Computed values

According to r²SCAN+U, orthorhombic MnVSbO$_6$ [Pbcn, orthorhombic] has a Mn phonon band center of 189 cm^-1, a V phonon band center of 377 cm^-1, a Sb phonon band center of 238 cm^-1 and an O phonon band center of 462 cm^-1.

According to r²SCAN, β-Ga2Se3 [Cc] has a Ga phonon band center of 174 cm^-1 and a Se phonon band center of 149 cm^-1.